Simulation summary

loss of one H atom from adsorbed AlH2(CH3) to the Al/Ru-terminated RuAl(110) surface, leaving AlH(CH3)* and H*; harmonic transition-state theory on rev-vdW-DF2 (remark: this method missed its lab check on barriers); log10 of the reactive sticking coefficient at 300 °C 0.0
amorphous indium-zinc oxide (1:1 In:Zn), In atom (bonded to 4 O; 3.73 Å from the defect) at interstitial H (charge -1; as H on metal; nearest metals In at 1.8 Å, In at 2.7 Å, Zn at 2.9 Å, In at 2.9 Å and Zn at 3.5 Å); HSE06 on r2SCAN geometries (remark: such values missed their lab check, which had only other elements; a learned potential made the glass; the structure isn't a minimum in HSE06; usually not the lowest form at this charge); indium-115 quadrupolar coupling C_Q 330 MHz
β-Si3N4(0001) with NH2 at 6.0 × 10¹⁴ cm⁻² and NH at 6.0 × 10¹⁴ cm⁻², reaction N-H* + GeH4 → N-GeH3* + H2 (first ligand exchange), slab area 1.50 nm² per cell; HSE06-D3(BJ)//r2SCAN+rVV10 with a CCSD(T) cluster correction (remark: r2SCAN+rVV10 missed its lab check on barriers); transition-state energy above the adsorbed reactants 2.07 eV; energy of the activated complex with the isolated reactants taken as zero 1.80 eV; transition-state energy relative to the adsorbed products 1.97 eV; overall kinetic barrier (largest E_later − E_earlier over all pairs of states, counting desorption) 2.07 eV
O-enriched TiN(001)/monoclinic ZrO2(010)/TiN(001) heterostructure (O excess of 5.5 nm⁻²), Ti atom (bonded to 1 O at 2.05 Å and 5 N at 2.08 to 2.15 Å; bonded to the added O; 4.2 Å into the electrode from the electrode's other outer plane) at interstitial O (2.4 Å into the electrode from the electrode's outer plane) in a stack; LAK ΔSCF on r2SCAN geometries (remark: atoms' shifts narrowly missed their lab check; one small model of the interface; includes a wider rearrangement of the stack; atoms move off their sites); Ti 2p3/2 BE (vs. EF, calibrated to one measured line) 455.01 eV; Ti 2p BE shift vs. the mean BE inside the defect-free electrode 0.09 eV